| Formula | Space group | Case | Functional | Surface energy [J m⁻²] |
|---|---|---|---|---|
| fluorite-type cobalt disilicide(111) surface | - | t_film = 15.3 Å | DFT (PBEsol) | 1.7 |
| AgAl(11-20) surface | P-6m2 | t_film = 10.4 Å | PET-OMat-S (machine-learned potential) | 0.9 |